{"formula": "cesium platinum selenide CsPt₂Se₃", "sg": "R3̄m, No. 166", "xc": "SCAN", "remark": "doubtful: it includes the strain energy of another functional's geometry", "formation energy per atom [eV per atom]": -0.8}
{"formula": "ordered SrAg₄Zn₀.₅Hg₀.₅", "sg": "P6̄m2, No. 187", "xc": "optB88-vdW", "formation energy per atom [eV per atom]": -0.3}